Calculations on Cd<sub>4</sub>SnSe<sub>5</sub> (#139) with r²SCAN (remark: without LO-TO splitting) yield a highest zone-center phonon frequency of 164 cm-1.